DFT results

With diffusion Monte Carlo on cohesion (with LDA's fixed nodes, against r2SCAN+rVV10), we obtain for Al2C2Mg2S (space group R-3m) a diffusion Monte Carlo correction to the cohesive energy of -0.20 eV atom⁻¹.
As measured, ILi (Fm-3m) has a formation enthalpy of -65.07 kcal/mol (298 K). With r²SCAN, we obtain for hexagonal ILi an E_form of -1.39 eV atom⁻¹.
Calculations on Bi2SiTe5 (space group C2/m) with r2SCAN+rVV10 yield a magnetization M of 0.00 Bohr magnetons per atom.
With r²SCAN, we obtain for NiInC (space group P-3m1) a magnetization M of 0.00 Bohr magnetons per atom.